Computed values

Task: estimate the DFT-r2SCAN result for the (0001) surface of hexagonal Hg3Li (No. 194) (slab thickness = 4.8 Å).
Answer: computed E_gap 0.00 eV
In experiments on bulk Hg3Li (DO_19, P63/mmc), the band gap is 0 eV (a metal, no gap).

Task: estimate the MACE-MPA-0+D3(BJ) (machine-learned potential) result for Al4In4Te2Se3S3 (P3m1).
Answer: C44 11.75 GPa, max. Γ phonon freq. (computed cell) 360.2 cm^-1, enthalpy of mixing ΔH_mix from the P3m1 end members In8Te2Se3S3 and Al8Te2Se3S3 22.75 meV/atom and Poisson's ratio (Voigt–Reuss–Hill average) 0.274